Calculated properties

Crystal & Symmetry & Case & Theory & Remark & Result \\
\hline
amorphous In-Ga oxide (In:Ga = 1:2) & - & O atom (bonded to 3 Ga; to 4 Ga without the defect; 2.91 Å from the defect) at interstitial H (charge -1; as a hydroxyl; nearest metals Ga at 2.4 Å, In at 2.6 Å, Ga at 2.7 Å, Ga at 2.8 Å and Ga at 3.1 Å) & LAK on r2SCAN geometries & such values missed their lab check; a learned potential made the glass; metals trap two of the electrons, and in HSE06 such forms are almost never as stable as charge +1; includes a lasting rearrangement of the glass & ¹⁷O quadrupole coupling C_Q (eQV_zz/h) 4.60 MHz \\
gas-phase reaction SnCl$_2$ + PH$_3$ → Sn(PH$_2$)Cl + HCl & - & - & ωB97X-D3(BJ) & - & Sn-P bond length in the first product (bond formed by the reaction) 2.51 Å; MBO of the newly formed Sn–P bond in product 1 1.06; Hirshfeld charge of Sn in the first product 0.37 e; newly formed H–Cl bond distance in product 2 1.28 Å; H-Cl Mayer BO (bond formed, product 2) 0.99 \\
amorphous InZnO_x (In/Zn = 1/3) & - & Zn atom (bonded to 3 O; to 4 O without the defect; 2.25 Å from the defect) at an O vacancy with one H 3.4 Å away (charge -1; as H on metal; the missing O was bonded to 3 In and 1 Zn; the metals nearest to the vacant site are In at 1.7 Å, Zn at 2.0 Å, Zn at 2.2 Å, Zn at 2.7 Å and Zn at 3.0 Å) & DFT (r2SCAN) & not checked against measurements; a learned potential made the glass; it may ionize in a larger cell; metals trap two of the electrons, and in HSE06 such forms are almost never as stable as charge +1; without the cell's charged background, about 0.2 eV higher per unit of positive charge; with the core hole its sign may differ & initial-state Zn 1s core-level binding energy shift relative to the Zn average in the defect-free film 1.10 eV; Zn 1s binding energy shift without final-state effects, relative to the same atom in the absence of the defect 0.64 eV \\
Ni$_3$Al & Pm$\bar{3}$m & nitrogen in an interstitial position, N absorbed from N$_2$ gas into its preferred site, coordinated to 6 Ni & r2SCAN+rVV10 on rescaled r2SCAN geometries & not checked against measurements; run without spin, though r2SCAN would give the crystal moments & solution energy E$_{sol}$ excluding zero-point energy -0.39 eV; energy of solution corrected for zero-point vibrations using r2SCAN frequencies -0.34 eV \\
the gas-phase protolysis Pt(CH3)2(cod) + H2O2 → Pt(CH3)(OOH)(cod) + CH4 & - & cod: 1,5-cyclooctadiene & r2SCAN-D4//ωB97X-D3(BJ) & the same calculation in ωB97M-V missed its lab check on activation energies & enthalpy barrier at 298 K with respect to the free reactants on the singlet potential energy surface 84.7 kJ mol⁻¹ \\
a-In–Ga–Zn–O with cation ratio In:Ga:Zn = 1:3:2 & - & Ga atom (bonded to 5 O; 3.63 Å from the defect) at an O vacancy with one H 2.1 Å away (charge -1; as H on metal; the missing O was bonded to 1 In, 1 Ga and 1 Zn; the metals nearest to the vacant site are Zn at 1.5 Å, Ga at 1.6 Å, In at 2.4 Å, Ga at 3.1 Å and Zn at 3.3 Å) & HSE06 on r2SCAN geometries & such values missed their lab check; a learned potential made the glass; the structure isn't a minimum in HSE06; metals trap two of the electrons, and in HSE06 such forms are almost never as stable as charge +1 & NQCC C_Q for Ga-71 -24.3 MHz \\
single In impurity atom in densified SiO$_2$ glass & - & for q = 0, averaged over cells with only the lowest-energy site of each counted & PBEsol on r2SCAN geometries & not checked against measurements; the glass is a bond-switching model & E$_{sol}$ (ref. bulk In) 2.60 eV; incorporation energy relative to an isolated In atom -0.13 eV \\
quartz (SiO$_2$) & P3$_2$21 & defect pair of an oxygen vacancy and zirconium at the silicon position, N↑ − N↓ equivalent to 0 μB at q = +2 and 1 μB at q = +1, higher-lying local minimum at q = +2 & hybrid DFT (HSE06) & one charge is never the lowest (negative U) & total mass-weighted distortion ΔQ (+2/+1) 8.56 amu^½ Å; largest atom displacement on changing charge state, +2/+1 1.16 Å \\